Formula  Space group  Case  Method  Remark  Result
α-quartz SiO₂  -  defect pair of Si-site Ge and a Na interstitial defect, M_tot = 1 μ_B at q = 0, M_tot = 0 μ_B at q = -1, metastable state at q = -1  r2SCAN  one charge is never the lowest (negative U); such energies were too low in their lab check  vertical emission energy if radiative (electron capture at charge 0) 0.35 eV; vertical photoionization energy (electron release from charge -1) 3.76 eV; vertical emission energy if radiative (hole capture at charge -1) 2.85 eV; vertical photoionization energy (hole release from charge 0) 6.26 eV
the aqueous conversion of [Au(SO4)2(H2O)2]⁻ (square planar, singlet, ligand bound by 2 sulfuryl O) to [Au(HSO4)(SO4)(OH)(H2O)]⁻ (square planar, singlet, ligand bound by 2 sulfuryl O, protonated at sulfuryl O)  -  balanced by liquid water; ligand, in any protonation state: sulfate  PBE0-D3(BJ)/SMD//B3LYP-D4 with no outer waters  not checked against measurements  standard Gibbs energy change at 25 °C 2.0 kJ/mol
adsorbate-free Ir(111) surface  -  ordered monolayer of the carboxylic acid C12H24O3 (R-COOH → RCOO* + ½ H2, R = 11-hydroxyundecyl)  rev-vdW-DF2  this kind of calculation missed its lab check  packing density with the lowest energy per molecule (out of 3.93, 4.49 and 5.24) 4.49 molecules/nm²
wurtzite AlN  P63mc  Os on Al's site, net spin 0 μB at charge +1 and 1 μB at charge 0  HSE06  such values missed their lab check  emission width at 0 K (electron capture at charge +1) 0.50 eV; emission width at 0 K (hole capture at charge 0) 0.52 eV
Si2N2O  Cmc21  Ni on Si's site, charge -1, spin 3/2, about C1 symmetry, nucleus: N with 2 Si at 1.68 Å and 1 Ni at 1.87 Å, 1.87 Å from the atom with the most spin  PBEsol on HSE06 geometries  -  isotropic ¹⁴N hyperfine coupling a 9.49 MHz; axial ¹⁴N hyperfine coupling b (A∥ = a + 2b) 2.15 MHz; quadrupole coupling eQVzz/h of ¹⁴N -1.45 MHz; net spin on the atom (in its Voronoi cell) 0.228 electrons
interstitial F at the coincidence interface of B20 CoSi(001) with TiN(001)  -  Γ = 1/0.77 atoms/nm², 4:9 interface supercell, twisted by 0°, TiN lattice strained -2.4% and -2.4%  RPBE  not checked against measurements; an idealized interface, with no sites tried inside the TiN; the interface was relaxed in a higher electronic state  segregation energy from an interstitial site in bulk CoSi (negative if bound) (most stable site) -4.41 eV
amorphous In-Ga-Zn-O (In:Ga:Zn = 2:1:2)  -  Zn atom (bonded to 4 O; 2.92 Å from the defect) at an O vacancy (charge 0; the missing O was bonded to 2 In and 1 Zn; nearest metals In at 1.7 Å, In at 1.9 Å, Zn at 2.0 Å, Zn at 2.9 Å and Ga at 3.6 Å)  HSE06 on r²SCAN geometries  such values missed their lab check; a learned potential made the glass  quadrupole coupling C_Q of ⁶⁷Zn 14.9 MHz
[AgBr(H₂O)₂] in aqueous solution  -  distorted T-shaped, singlet  ωB97M-V/SMD//B3LYP-D4 with no outer waters  -  Wiberg bond order from Ag to Br 0.39; lowest Wiberg bond order from Ag to water 0.06; highest Wiberg bond order from Ag to water 0.13
amorphous In-Ga-Zn-O (In:Ga:Zn = 1:2:1)  -  Ga atom (bonded to 4 O; 2.54 Å from the defect) at interstitial H (charge -1; as a hydroxyl; nearest metals Ga at 2.5 Å, Ga at 2.5 Å, Ga at 2.8 Å, In at 2.8 Å and In at 3.0 Å)  LAK on r²SCAN geometries  such values missed their lab check; a learned potential made the glass; it may ionize in a larger cell; metals trap two of the electrons, and in HSE06 such forms are almost never as stable as charge +1; includes a lasting rearrangement of the glass  quadrupole coupling C_Q of ⁷¹Ga -10.1 MHz
bare silicon (111) surface, 2×2 adatom–rest-atom reconstruction  -  etch step PF3(g) → F (on 1 Si) + PF2 (on 1 Si), with the surface's Si-Si and Si-Si parted, and Si-Si formed (PF3 breaking its P-F bond), 1.54 nm² supercell  transition-state theory on HSE06-D3(BJ)//r²SCAN+rVV10  not checked against measurements; a lower path may exist  log10 of the rate of crossing the barrier in s⁻¹ (from the gas at 1 Torr, per free site, 25 °C) -9.0; log10 of the rate of crossing the barrier in s⁻¹ (from the gas at 1 Torr, per free site, 250 °C) -4.4; log10 of the rate of crossing the barrier in s⁻¹ (from the gas at 1 Torr, per free site, 600 °C) -1.7; log10 of the rate constant of crossing the barrier in s⁻¹ (from the adsorbed state, 25 °C) -4.8; log10 of the rate constant of crossing the barrier in s⁻¹ (from the adsorbed state, 250 °C) 2.4; log10 of the rate constant of crossing the barrier in s⁻¹ (from the adsorbed state, 600 °C) 6.3
amorphous In-Ga-Zn-O (In:Ga:Zn = 1:1:2)  -  In atom (neighbours O at 2.07, 2.12, 2.12, 2.18 and 2.18 Å; nearest metal Zn at 2.91 Å; 4.66 Å from the defect) at an O vacancy with one H 3.4 Å away (charge 0; as H on metal; the missing O was bonded to 1 Ga and 3 Zn; the metals nearest to the vacant site are Zn at 1.8 Å, Ga at 1.8 Å, Zn at 2.9 Å, Zn at 3.4 Å and Zn at 3.4 Å)  r2SCAN  not checked against measurements; a learned potential made the glass; this method's Ga and In couplings were 30 to 70% too small in two measured radicals; the isotropic part lacks core polarization; this form is never the stable one in HSE06  isotropic ¹¹⁵In hyperfine coupling 49.8 MHz; principal ¹¹⁵In hyperfine value (smallest in size) 47.1 MHz; principal ¹¹⁵In hyperfine value (middle in size) 47.8 MHz; principal ¹¹⁵In hyperfine value (largest in size) 54.6 MHz
the aqueous cleavage of the Sn-O bond of Sn(OH)3-OSn(OH)3 (a cluster model of SnO2) by H3PO4  -  no further explicit waters, etchant at 1 mol/L, a path on which the metal first binds the new group  PBE0-D3(BJ)/SMD//B3LYP-D4  this method missed its lab check; includes the metal's uptake of water; the metal may hold too few waters; forms with a further bridge, which can be much lower, were left out  Gibbs energy of the reactant complex relative to the separated reactants (25 °C) -20.9 kJ/mol; Gibbs energy of the first transition state relative to the separated reactants (Sn-O forms and H transfer, 25 °C) -13.8 kJ/mol; Gibbs energy of the first intermediate relative to the separated reactants (with the bond whole and a new group other than water on the metal, 25 °C) -51.3 kJ/mol; Gibbs energy of the second transition state relative to the separated reactants (Sn-O forms and H transfer, 25 °C) -6.9 kJ/mol; Gibbs energy of the second intermediate relative to the separated reactants (with the bond whole and a new group other than water on the metal, 25 °C) -41.5 kJ/mol; Gibbs energy of the third transition state relative to the separated reactants (Sn-O breaks, 25 °C) -28.2 kJ/mol